Simulation summary

Ni2PtIrCo4Si8 in No. 8 was studied in GGA-PBEsol, where its Pt–neighbour distance averaged over the 10 closest atoms equals 2.570 Å and its Ir–neighbour distance averaged over the 10 closest atoms equals 2.548 Å.

Pt2Pd2GeSi3 in No. 6 was studied in GGA-PBE, where its Pt–neighbour distance averaged over the 10 closest atoms equals 2.707 Å and its Pd–neighbour distance averaged over the 10 closest atoms equals 2.711 Å.